First-principles data

Cleavage fracture on a (001) plane decorated with Ir_Mo substitutional defects in MoSi2 [I4/mmm] (C11b structure, 2.44 Ir per nm² or 1 per 4 primitive cells of the plane, charge-neutral cell, cleaved between atomic planes 1.33 Å apart, Si-terminated on both sides) was studied in r²SCAN, where its energy per unit area to pull the two half-crystals rigidly apart by 2.2 Å equals 4.198 J/m^2 and its ideal work of separation (rigid, fully separated) equals 4.530 J/m^2.
Within r²SCAN, cleavage on the (110) plane of BeSe [F-43m] (cut between atomic planes 1.83 Å apart, with Be and Se outermost on both sides) is found to have an energy per unit area to pull the two half-crystals rigidly apart by 0.15 Å of 0.070 J/m^2, an energy per unit area to pull the two half-crystals rigidly apart by 0.3 Å of 0.239 J/m^2, an energy per unit area to pull the two half-crystals rigidly apart by 0.45 Å of 0.456 J/m^2, an energy per unit area to pull the two half-crystals rigidly apart by 0.54 Å of 0.595 J/m^2, an energy per unit area to pull the two half-crystals rigidly apart by 0.6 Å of 0.688 J/m^2 and an energy per unit area to pull the two half-crystals rigidly apart by 0.8 Å of 0.985 J/m^2.
Cleavage along the (0001) plane of MoSe2 [P6_3/mmc] (polytype: 2H, plane spacing at the cut: 3.24 Å, termination: Se on each face) was studied in r²SCAN+rVV10, where its energy per unit area to pull the two half-crystals rigidly apart by 0.15 Å equals 0.007 J/m^2, its energy per unit area to pull the two half-crystals rigidly apart by 0.3 Å equals 0.024 J/m^2, its energy per unit area to pull the two half-crystals rigidly apart by 0.45 Å equals 0.047 J/m^2, its energy per unit area to pull the two half-crystals rigidly apart by 0.6 Å equals 0.071 J/m^2, its energy per unit area to pull the two half-crystals rigidly apart by 0.67 Å equals 0.083 J/m^2 and its energy per unit area to pull the two half-crystals rigidly apart by 0.8 Å equals 0.105 J/m^2.
Cleavage along the (0001) plane of Bi2Te3 [R-3m] (tetradymite structure, both surfaces Te-terminated, split across an interplanar spacing of 2.97 Å) was studied in r²SCAN+rVV10, where its energy per unit area to pull the two half-crystals rigidly apart by 0.15 Å equals 0.004 J/m^2, its energy per unit area to pull the two half-crystals rigidly apart by 0.3 Å equals 0.013 J/m^2, its energy per unit area to pull the two half-crystals rigidly apart by 0.45 Å equals 0.026 J/m^2, its energy per unit area to pull the two half-crystals rigidly apart by 0.6 Å equals 0.043 J/m^2, its energy per unit area to pull the two half-crystals rigidly apart by 0.8 Å equals 0.066 J/m^2 and its energy per unit area to pull the two half-crystals rigidly apart by 0.88 Å equals 0.076 J/m^2.
Within r²SCAN, cleavage fracture on a (100) plane decorated with Mg_Cu substitutional defects in Cu [Fm-3m] (magnesium sheet concentration 3.92/nm², equivalent to 1 in every 4 primitive planar cells, neutral supercell, split at an interlayer distance of 1.79 Å) is found to have an energy per unit area to pull the two half-crystals rigidly apart by 2.2 Å of 2.911 J/m^2 and an ideal work of separation (rigid, fully separated) of 3.248 J/m^2.
Cleavage through a sheet of Ti on Mo sites in the (100) plane of Mo [Im-3m] (2.52 Ti per nm² or 1 per 4 primitive cells of the plane, neutral cell, cut between atomic planes 1.58 Å apart) was studied in r²SCAN (remark: r2SCAN probably overstates the clean faces' magnetism), where its energy per unit area to pull the two half-crystals rigidly apart by 2.2 Å equals 6.260 J/m^2 and its ideal work of separation (rigid, fully separated) equals 7.403 J/m^2.
Cleavage along the (111) plane of TaN [Fm-3m] (cleaved between atomic layers 1.27 Å apart, one surface Ta-terminated and the other N-terminated) was studied in r²SCAN (remark: in r2SCAN the structure is unstable, or nearly so, even before it's strained), where its energy per unit area to pull the two half-crystals rigidly apart by 1.4 Å equals 4.371 J/m^2, its energy per unit area to pull the two half-crystals rigidly apart by 1.9 Å equals 5.010 J/m^2, its energy per unit area to pull the two half-crystals rigidly apart by 2.6 Å equals 5.372 J/m^2, its energy per unit area to pull the two half-crystals rigidly apart by 3.6 Å equals 5.561 J/m^2 and its ideal work of separation (rigid, fully separated) equals 5.710 J/m^2.
Within r²SCAN, cleavage along the (211) plane of TiC [Fm-3m] (cleavage plane bisecting an atomic layer, C and Ti terminations on the two sides) (remark: r2SCAN probably overstates the clean faces' magnetism; this cut was chosen for its relaxed work, and a flat one may break fewer bonds) is found to have an energy per unit area to pull the two half-crystals rigidly apart by 0.15 Å of 0.247 J/m^2, an energy per unit area to pull the two half-crystals rigidly apart by 0.3 Å of 0.861 J/m^2, an energy per unit area to pull the two half-crystals rigidly apart by 0.45 Å of 1.690 J/m^2, an energy per unit area to pull the two half-crystals rigidly apart by 0.6 Å of 2.622 J/m^2, an energy per unit area to pull the two half-crystals rigidly apart by 0.67 Å of 3.070 J/m^2 and an energy per unit area to pull the two half-crystals rigidly apart by 0.8 Å of 3.898 J/m^2.
Cleavage along the (111) plane of CdSe [F-43m] (cleaved between atomic layers 2.65 Å apart, one surface Cd-terminated and the other Se-terminated) was studied in r²SCAN, where its energy per unit area to pull the two half-crystals rigidly apart by 1.4 Å equals 1.189 J/m^2, its energy per unit area to pull the two half-crystals rigidly apart by 1.9 Å equals 1.468 J/m^2, its energy per unit area to pull the two half-crystals rigidly apart by 2.6 Å equals 1.676 J/m^2 and its energy per unit area to pull the two half-crystals rigidly apart by 3.6 Å equals 1.812 J/m^2.
Cleavage along the (110) plane of BeTe [F-43m] (cleaved between atomic layers 2.00 Å apart, each surface terminated by both Be and Te) was studied in r²SCAN, where its energy per unit area to pull the two half-crystals rigidly apart by 1.4 Å equals 1.243 J/m^2, its energy per unit area to pull the two half-crystals rigidly apart by 1.9 Å equals 1.464 J/m^2, its energy per unit area to pull the two half-crystals rigidly apart by 2.6 Å equals 1.594 J/m^2, its energy per unit area to pull the two half-crystals rigidly apart by 3.6 Å equals 1.653 J/m^2 and its ideal work of separation (rigid, fully separated) equals 1.674 J/m^2.
Cleavage on the (110) plane of SrF2 [Fm-3m] (fluorite-type structure, cut between atomic planes 2.05 Å apart, with Sr and F outermost on both sides) was studied in r²SCAN, where its energy per unit area to pull the two half-crystals rigidly apart by 0.15 Å equals 0.049 J/m^2, its energy per unit area to pull the two half-crystals rigidly apart by 0.3 Å equals 0.161 J/m^2, its energy per unit area to pull the two half-crystals rigidly apart by 0.45 Å equals 0.304 J/m^2, its energy per unit area to pull the two half-crystals rigidly apart by 0.52 Å equals 0.374 J/m^2, its energy per unit area to pull the two half-crystals rigidly apart by 0.6 Å equals 0.454 J/m^2 and its energy per unit area to pull the two half-crystals rigidly apart by 0.8 Å equals 0.644 J/m^2.
Cleavage fracture on a (100) plane decorated with Ru_Ti substitutional defects in TiN [Fm-3m] (Ru at 2.79 atoms per nm² = 1 per 4 primitive cells of the plane, no net charge, fracture between atomic planes spaced 2.12 Å, Ti+N-terminated on both sides) was studied in r²SCAN, where its energy per unit area to pull the two half-crystals rigidly apart by 2.2 Å equals 3.040 J/m^2 and its ideal work of separation (rigid, fully separated) equals 3.300 J/m^2.